Crystal	Symmetry	Case	Method	Remark	Result
hydroxylated monoclinic HfO2(-111), with 2.3 terminal OH and 2.3 bridging OH per nm²	-	Hf atom (in C6H17HfN2; bonded to H and 2 N, and to 2 O of the surface) of the adsorbed product of the step O-Hf(NEtMe)3* → O-HfH(NEtMe)2* + MeN=CHMe (earlier: Hf(NEtMe)4 binds at O-H and loses NEtMe as HNEtMe), coverage 0.76 per nm²	HSE06 ΔSCF on r²SCAN+rVV10 geometries	its lab check passed, but had no case like this; its calibration, in a metal, may not carry over; the product may have lower forms; less sure for a transition metal in a compound	Hf 4f7/2 core-electron binding energy (CEBE) from the adsorbate-free substrate's vacuum level on a scale anchored to one measured line 20.54 eV
aluminium oxide	R-3c, #167	corundum structure, uniaxial strain perpendicular to (0001), in-plane lattice parameters fixed	r2SCAN	past the first instability in r2SCAN	effective elastic modulus of the slowest sound wave at tensile strain ε = 15% -33.7 GPa; effective elastic modulus of the slowest sound wave at tensile strain ε = 18% -143.6 GPa
cleavage of the Si-N bond in Si(NHSiH3)3-NH2 (Si3N4 cluster model) by aqueous HF in the presence of acetic acid	-	associative route in 1 M pre-associated etchant with 3 extra explicit solvent waters	ωB97M-V/SMD//B3LYP-D4	this method missed its lab check; ωB97M-V's Si-N barriers are far below those from measured etch rates	contribution of the gas-phase electronic energy to Δ‡G at T = 25 °C 51.9 kJ/mol; continuum solvation correction ΔΔG_solv to the free-energy barrier at 25 °C -6.1 kJ/mol; ΔZPE term of the free-energy barrier ΔG‡ at 25 °C -14.1 kJ/mol; thermal enthalpy term ΔH‡_therm of the Gibbs energy of activation at 25 °C 5.2 kJ/mol; entropic component of the activation free energy (−TΔS, 25 °C) -13.0 kJ/mol
amorphous Si3N4 surface with 4.3 F/nm² and 4.3 NH/nm²	-	etch step (*N)SiF3 + H2O(g) → *NH + SiF3(OH)(g) (H2O breaking the last Si-N back bond; once the site has reacted with 2 HF), Si site with initial Si-F bond lengths of 1.57, 1.57 and 1.58 Å and Si-N of 1.68 Å, cleavage of the 1.68 Å bond, 1.16 nm² surface cell	HSE06-D3(BJ)//r²SCAN+rVV10	its edge-sharing tetrahedra may be unusually reactive; one patch of a glass that a learned potential made; one site of one small amorphous model; the reference surface relaxed to a lower form; the surface is metastable, as it has a lower form	calculated electronic gap of the thin product slab (surface states included, no gas-phase products present) 5.03 eV; highest occupied energy level of the slab relative to vacuum after the reaction step and removal of any gaseous product -6.41 eV; lowest unoccupied orbital energy ε_LUMO of the slab relative to E_vac (post-step, any volatile product removed) -1.38 eV
Si–N bond cleavage by HF at Si(NH2)2-NH in the Si(NH2)2NH(SiH2NH)2 ring (silicon nitride cluster model) in aqueous solution	-	microsolvated by 3 extra waters, 1 mol/L etchant, associative route	ωB97M-V/C-PCM//B3LYP-D4	this method missed its lab check	Gibbs free energy of the fourth intermediate (adduct) relative to the separated reactants at 25 °C -0.8 kJ/mol; free energy of the product complex with respect to the isolated reactants at 25 °C -78.4 kJ/mol
α-quartz silicon dioxide	-	point defect Sc(Si), net magnetization 2 μB (q = +1), 1 μB (q = 0), metastable geometry for q = +1	HISS	the same atoms are lower as another defect; this method missed its lab check	ε(+/0) − E_v 0.95 eV; E_c − ε(+/0) 8.03 eV
gas-phase reaction Zn(triaz)2 → Zn(triaz) + triaz	-	triaz: 1,3-diisopropyltriazenido	ωB97M(2)//PBE0-D3(BJ)	not checked against measurements	BDE at 298 K 371.7 kJ/mol
otherwise hydrogen-terminated 4H-SiC(000-1) surface with steps one bilayer high	-	reaction Br* + H* → HBr(g) (recombinative desorption) at an atom of a step's edge and the lower terrace's nearest (Si-Br and C-H), A = 2.62 nm² per surface cell	transition-state theory on HSE06-D3(BJ)//r²SCAN+rVV10	r2SCAN+rVV10 missed its lab check on barriers; a spin crossing wasn't calculated; the products lie above the transition state	log10 of k in 1/s for the activated step at a temperature of 1100 °C -0.5; log10 of k in 1/s for the activated step at a temperature of 1350 °C 1.9; log10 of k in 1/s for the activated step at a temperature of 1600 °C 3.7